DFT results

compound; case; method; longest C-C bond length within the adsorbate [Å]; Co-O bond length within the adsorbate [Å]; C-O bond length within the adsorbate [Å]
Co(acac)2 adsorbed on Si-terminated CoSi2(111) precovered with 4.7 I per nm²; 1.49 nm² cell, acac: acetylacetonate; rev-vdW-DF2; 1.50; 1.84; 1.29